compound & system & theory & remark & result \\
\hline
clean ruthenium (0001) surface & reaction MoO2Cl2 → MoOCl2* + O* at a full inhibitor layer of bis(dimethylamino)dimethylsilane (bound by SiMe2(NMe2)2 → SiC6H17N2* + ½ H2; 1.9 per nm²), at a gas pressure of 10 Pa, in a 1.57 nm² simulation cell & transition-state theory on optB88-vdW//r²SCAN+rVV10 & not checked against measurements; from a constrained structure, not a true saddle; the adsorbed precursor is ionized, so this holds only at about one per cell; the inhibitors move aside, over an unknown barrier; the rate leaves out the wait in a deeper state, so may be far too fast; the top may be a constrained point on the way into the layer; with estimated vibrations & log10 of the rate constant of the reaction from the adsorbed state in s⁻¹ (400 °C) 10.1 \\
amorphous Si3N4 with 4.3 NH2 and 4.3 NH per nm² & reaction N-H* + RuCpEt(CO)2 → N-RuEt(CO)2* + CpH (RuCpEt(CO)2 = dicarbonyl(cyclopentadienyl)(ethyl)ruthenium) at a full inhibitor layer of acetic acid (bound by AcOH + NH2* → C2H3O2* + NH3; 4.3 per nm²), less one molecule per cell,, 1.16 nm² cell, gas at 10 Pa & transition-state theory on ωB97M-V//r²SCAN+rVV10 & not checked against measurements; its edge-sharing tetrahedra may be unusually reactive; one patch of a glass that a learned potential made; the slab has a lower form; with estimated vibrations & log10 of the rate constant of the reaction from the adsorbed state in s⁻¹ (250 °C) -13.4 \\
amorphous HfO$_2$ with 6.7 OH/nm² & reaction butanal → butanal* (bound by its C and its O), at a gas pressure of 10 Pa, in a 1.19 nm² simulation cell & transition-state theory on optB88-vdW//r²SCAN+rVV10 & r2SCAN+rVV10 missed its lab check on sticking probabilities; one patch of a glass that a learned potential made; with estimated vibrations & log10 of the rate constant of the reaction from the adsorbed state in s⁻¹ (250 °C) 8.1 \\
clean molybdenum (110) surface & reaction toluidine → C7H8N* + H* (by N-H scission; toluidine = p-toluidine), at a gas pressure of 10 Pa, in a 1.12 nm² simulation cell & transition-state theory on optB88-vdW//r²SCAN+rVV10 & r2SCAN+rVV10 missed its lab check on sticking probabilities; with estimated vibrations & log10 of the rate constant of the reaction from the adsorbed state in s⁻¹ (250 °C) 5.2 \\
bare TiN(100) slab & reaction [C4H9S]* + Hf(NMe2)4 → NMe2* + [C4H9S]Hf(NMe2)3 (Hf(NMe2)4 = tetrakis(dimethylamido)hafnium) at a full inhibitor layer of butanethiol (bound by BuSH → C4H9S* + ½ H2; 5.6 per nm²), at a gas pressure of 10 Pa, in a 1.78 nm² simulation cell & transition-state theory on optB88-vdW//r²SCAN+rVV10 & not checked against measurements; from a constrained structure, not a true saddle; its electronic state is in doubt; the reference layer relaxed to a lower form; with estimated vibrations & log10 of the rate constant of the reaction from the adsorbed state in s⁻¹ (250 °C) -59.7 \\
clean tungsten (110) surface & reaction Hf(OiPr)4 → Hf(OiPr)3* + OiPr* (Hf(OiPr)4 = tetraisopropoxohafnium) at a full inhibitor layer of acetic acid (bound by AcOH → C2H3O2* + ½ H2; 7.4 per nm²), at a gas pressure of 10 Pa, in a 1.48 nm² simulation cell & transition-state theory on optB88-vdW//r²SCAN+rVV10 & not checked against measurements; from a constrained structure, not a true saddle; with estimated vibrations & log10 of the rate constant of the reaction from the adsorbed state in s⁻¹ (250 °C) -74.1 \\
bare Cu(111) & reaction PhCOOH → C7H5O2* + H* (by C-H scission; PhCOOH = benzoic acid), 0.88 nm² cell, gas at 10 Pa & transition-state theory on optB88-vdW//r²SCAN+rVV10 & r2SCAN+rVV10 missed its lab check on sticking probabilities; with estimated vibrations & log10 of the rate constant of the reaction from the adsorbed state in s⁻¹ (250 °C) -2.8 \\
amorphous Al2O3 with 7.2 OH per nm² & reaction O-H* + Ru(C6H6)(chd) → O-Ru(chd)(C6H6·H)* (Ru(C6H6)(chd) = (benzene)(1,3-cyclohexadiene)ruthenium), 1.11 nm² cell, gas at 10 Pa & transition-state theory on optB88-vdW//r²SCAN+rVV10 & r2SCAN+rVV10 missed its lab check on sticking probabilities; a lower path may exist; includes a surface proton's move; one patch of a glass that a learned potential made; the slab has a lower form; with estimated vibrations & log10 of the rate constant of the reaction from the adsorbed state in s⁻¹ (250 °C) -6.6 \\
methyl-terminated amorphous SiO$_2$ with residual OH (2.8 Si-CH$_3$ and 1.4 OH per nm²), a model of SiOCH & reaction O-[C4H12NSi]* + Ru(EtCp)2 → O-Ru(EtCp)* + [C4H12NSi]EtCp (Ru(EtCp)2 = bis(ethylcyclopentadienyl)ruthenium) at a full inhibitor layer of bis(dimethylamino)dimethylsilane (bound by SiMe2(NMe2)2 + H* → SiC4H12N* + C2H7N; 0.7 per nm²), at a gas pressure of 10 Pa, in a 1.45 nm² simulation cell & transition-state theory on HSE06-D3(BJ)//r²SCAN+rVV10 & not checked against measurements; a higher saddle may lie on the way; from a constrained structure, not a true saddle; one patch of a glass that a learned potential made; the slab may have a lower form; with estimated vibrations & log10 of the rate constant of the reaction from the adsorbed state in s⁻¹ (250 °C) -26.6 \\
amorphous TiO2 with 4.1 OH per nm² & reaction [C2H5O]* + Ru(EtCp)2 → EtCp* + [C2H5O]Ru(EtCp) (Ru(EtCp)2 = bis(ethylcyclopentadienyl)ruthenium) at a full inhibitor layer of ethanol (bound by EtOH + OH* → C2H5O* + H2O; 4.1 per nm²), less one molecule per cell,, 1.46 nm² cell, gas at 10 Pa & transition-state theory on optB88-vdW//r²SCAN+rVV10 & not checked against measurements; from a constrained structure, not a true saddle; one patch of a glass that a learned potential made; the constraint may raise the top; the products lie above the transition state; with estimated vibrations & log10 of the rate constant of the reaction from the adsorbed state in s⁻¹ (250 °C) -11.8 \\
hydroxylated monoclinic ZrO2(-111), with 4.5 bridging OH per nm² & reaction [C4H8O]H* + HfCl4 → [C4H8O]HfCl3* + HCl at a full inhibitor layer of butanal (bound by butanal + H* → C4H9O*; 3.0 per nm²), less one molecule per cell,, 1.33 nm² cell, gas at 10 Pa & transition-state theory on ωB97M-V//r²SCAN+rVV10 & not checked against measurements; an unconfirmed saddle; with estimated vibrations & log10 of the rate constant of the reaction from the adsorbed state in s⁻¹ (250 °C) -11.0 \\
amorphous Ta$_2$O$_5$ with 4.7 OH/nm² & reaction O-H* + MoO2(acac)2 → O-MoO(OH)(acac)2* (MoO2(acac)2 = bis(acetylacetonato)dioxomolybdenum), at a gas pressure of 10 Pa, in a 1.27 nm² simulation cell & transition-state theory on ωB97M-V//r²SCAN+rVV10 & r2SCAN+rVV10 missed its lab check on sticking probabilities; one patch of a glass that a learned potential made; the slab has a lower form; with estimated vibrations & log10 of the rate constant of the reaction from the adsorbed state in s⁻¹ (250 °C) 1.5 \\
amorphous WO$_3$ with 4.1 OH/nm² (model of the native oxide on W) & reaction [C2H3O2]* + HfCl4 → Cl* + [C2H3O2]HfCl3 at a full inhibitor layer of acetic acid (bound by AcOH + OH* → C2H3O2* + H2O; 3.4 per nm²), less one molecule per cell,, at a gas pressure of 10 Pa, in a 1.46 nm² simulation cell & transition-state theory on rev-vdW-DF2//r²SCAN+rVV10 & not checked against measurements; a structure isn't fully relaxed; from a constrained structure, not a true saddle; one patch of a glass that a learned potential made; with estimated vibrations & log10 of the rate constant of the reaction from the adsorbed state in s⁻¹ (250 °C) 0.1 \\
amorphous Si$_2$N$_2$O functionalized with NH$_2$ at 1.7/nm², OH at 3.4/nm² and NH at 3.4/nm² & reaction N-H* + SiMe3(NMe2) → N-SiMe3* + HNMe2 (SiMe3(NMe2) = (dimethylamino)trimethylsilane), at a gas pressure of 10 Pa, in a 1.18 nm² simulation cell & transition-state theory on rev-vdW-DF2//r²SCAN+rVV10 & this method missed its lab check on sticking probabilities; its edge-sharing tetrahedra may be unusually reactive; one patch of a glass that a learned potential made; the slab has a lower form; with estimated vibrations & log10 of the rate constant of the reaction from the adsorbed state in s⁻¹ (250 °C) -0.2 \\